Computed values

r2SCAN+rVV10 predicts that a sheet of ScTeCl (-1% uniaxial strain along a shortest lattice vector) has an electron effective mass m* of 0.88 m_0.